Simulation summary

crystal & space group & case & functional & remark & result \\
\hline
the reaction CH3CH2I* → C2H5* + I* on Mo(110) precovered with 5.3 I per nm² & - & 1.12 nm² cell & r2SCAN+rVV10//rev-vdW-DF2 & not checked against measurements; the layer rearranges into a higher form than its reference, and a lower one may exist & reaction energy (each species adsorbed separately) -1.13 eV \\
bare W(110) & - & band of the C-H stretch of CH bonded to two C and W (the highest in wavenumber of 3 such; 2 modes per cell) at the reacting site after the step aniline → NHPh* + H* (aniline dissociates at a bond to H), 1.1 nm² cell & r2SCAN+rVV10 & such values missed their lab check in r2SCAN+rVV10; the product may have lower forms & harmonic wavenumber (intensity-weighted mean) 3154 cm-1; anharmonic wavenumber (Morse estimate) 3022 cm-1; harmonic wavenumber with D in place of H 2326 cm-1 \\
cubic diamond (carbon) & - & pair made of substitutional N and substitutional Mg, charge 0, spin 1/2, about Cs symmetry, nucleus: C with 4 C at 1.52 to 1.55 Å, 2.3 Å from the atom with the most spin, mean of 2 alike & hybrid DFT (HSE06) & - & principal ¹³C hyperfine value (smallest in size) 24.6 MHz; principal ¹³C hyperfine value (middle in size) 24.9 MHz; principal ¹³C hyperfine value (largest in size) 41.2 MHz; core-polarization part of the isotropic ¹³C hyperfine coupling -5.14 MHz \\
α-quartz SiO$_2$(0001) surface bearing 9.7 F/nm², after uptake of 1.4 HF/nm² & - & 1.44 nm^2 surface supercell & HSE06//r2SCAN+rVV10 & a rebuilt layer, which a real surface needn't reach & highest occupied level of the slab's upper half (relative to vacuum) -9.21 eV; lowest unoccupied level of the slab's upper half (relative to vacuum) -1.73 eV \\
Hf$_2$Si$_2$O$_5$N$_2$ in the amorphous state & - & reaction Si-N + H2 → Si-H + H-N of one molecule with one Si-N bond, one representative scissile bond of 1.69 Å making angles of 120° and 151° at N, first shells: 2 O and 2 N around the attacked Si, 3 Si around the leaving N & transition-state theory on r2SCAN+rVV10 & not checked against measurements; a learned potential made the glass; other bonds change too; may be several orders of magnitude too high; the search is unsure in glasses with a metal; the attacked bond doesn't fully break; no tunnelling or back reaction & log10 of the rate constant in s⁻¹ (once the molecule is beside the bond, 25 °C) -38.3; log10 of the rate per bond in s⁻¹ (in equilibrium with the gas at 1 bar, 25 °C) -39.4 \\
alpha-aluminium oxide & R$\bar{3}$c, No. 167 & pair made of Zn incorporated on the Al sublattice and Hf incorporated on the Al sublattice, most stable geometry for each charge state & hybrid DFT (HSE06) & the supercell may bias an open shell's anisotropy; not checked against measurements & slope of the formation energy with tensile biaxial strain in the (001) plane (charge -1, Fermi level at the valence band top) -551 meV/%; slope of the formation energy with tensile strain under uniaxial stress along [100] (charge -1, Fermi level at the valence band top, minimum over orientations) -222 meV/%; slope of the formation energy with tensile strain under uniaxial stress along [100] (charge -1, Fermi level at the valence band top, maximum over orientations) -169 meV/% \\
hafnium dioxide & Pca2$_1$, No. 29 & pair made of an O vacancy defect and Sr incorporated on the Hf sublattice, charge +1, spin 1/2, on the O site with 3 Hf at a mean 2.10 Å, about C1 symmetry, nucleus: O with 3 Hf at 2.07 to 2.81 Å, 1 O at 2.19 Å and 1 Sr at 2.67 Å, with the most spin & PBEsol on HSE06 geometries & this charge is never the stable one; the electron may be partly the host's own & isotropic ¹⁷O hyperfine coupling a -32.7 MHz; axial ¹⁷O hyperfine coupling b (A∥ = a + 2b) -66.9 MHz; quadrupole coupling eQVzz/h of ¹⁷O -7.02 MHz; net spin on the atom (in its Voronoi cell) 0.438 electrons \\
niobium disilicide & P6$_2$22, No. 180 & vacancy-mediated migration of Na, Si-site species + V_Si pair, chemical-potential range cut off by elemental precipitation or spontaneous vacancies, stability against other compounds not imposed & optB86b-vdW on r2SCAN geometries & the same calculation in r2SCAN missed its lab check; diffusion in real samples may be far faster & activation energy of diffusion with equilibrium vacancies (Nb-rich) 2.36 eV; activation energy of diffusion with equilibrium vacancies (Si-rich) 3.16 eV \\